Crystal; Symmetry; Theory; Result
Ca2AgZn3; Cm; DFT (r2SCAN); "electrons per atom (filled shells, Ag 4d) 9.9; band centre from the Fermi level (filled shells, Ag 4d) -5.13 eV; electrons per atom (filled shells, Zn 3d) 10; band centre from the Fermi level (filled shells, Zn 3d) -7.35 eV"
OsZnYb2O6; C2/m, monoclinic; DFT (r2SCAN); "bulk over shear modulus 3.53; longitudinal sound speed 4.79 km/s; transverse sound speed 2.17 km/s; mean sound speed 2.45 km/s; Debye temperature 321 K; minimum lattice thermal conductivity 0.99 W/(m K)"
Cd2Na14O9; P-3, trigonal; hybrid DFT (HSE06); "computed least direct gap 2.89 eV; computed band gap with spin-orbit coupling 2.89 eV"
Ca4Sr8Ba; I4/m, tetragonal; DFT (r2SCAN); volume 52.6 Å³ per atom
PtRh2Sc; P4/mmm, tetragonal; DFT (r2SCAN); "mean Bader basin volume (Sc) 9.2 Å³; mean Bader basin volume (Rh) 16.2 Å³; mean Bader basin volume (Pt) 18.7 Å³"
C10H10N12O2Zn; P2_1/c, monoclinic; r²SCAN+rVV10; "electrons per atom (filled shells, Zn 3d) 10; band centre from the valence band top (filled shells, Zn 3d) -4.15 eV; electrons per atom (filled shells, C 2p) 2.6; band centre from the valence band top (filled shells, C 2p) -5.54 eV; electrons per atom (filled shells, O 2p) 5.1; band centre from the valence band top (filled shells, O 2p) -3.89 eV"
ZnCu2Hf; P6_3/mmc, hexagonal; DFT (r2SCAN); "states at Fermi level with spin-orbit coupling 0.47 per eV per atom; cohesive energy with spin-orbit coupling 4.03 eV/atom"
Mn23Th6; Fm-3m, cubic; DFT (r2SCAN); "elastic constant (C11) 137 GPa; elastic constant (C12) 33.7 GPa; elastic constant (C44) 52.7 GPa"